{"formula": "SnPd2Au", "sg": "#119", "xc": "mBEEF", "density of states within about 0.2 eV of the Fermi level [states/eV per atom]": 0.396, "mean Fermi velocity [10⁵ m/s]": 7.699}
{"formula": "cuprous oxide (Cu2O)", "sg": "#225", "xc": "DFT (PBEsol)", "density of states within about 0.2 eV of the Fermi level [states/eV per atom]": 1.401, "mean Fermi velocity [10⁵ m/s]": 1.123}